Calculated properties

DFT (PBEsol) run on VRuCoGa [P4mm], (110) slab, film thickness 6.3 Å finished: mean NN distance = 2.428 Å, separation of the film's two opposite outermost atomic planes = 4.719 Å, minimum atomic pair distance r_min = 2.322 Å